Calculated properties

| formula | symmetry | theory | heat of formation [eV atom⁻¹] |
|---|---|---|---|
| tetragonal SrBe2PAs | I4mm, no. 107 | PET-OMAD-S (machine-learned potential) | -0.69 |
| tetragonal zinc aluminum selenide | P-42m, no. 111 | MS1 | -0.88 |